Calculated properties

| Formula | Symmetry | System | Functional | Surface energy per unit area [J/m²] |
|---|---|---|---|---|
| SnO₂ | Fdd2 | (111)-oriented surface | r²SCAN | 0.18 |
| SrGaAsO | P6₃mc | (21-30)-oriented surface | r²SCAN | 0.75 |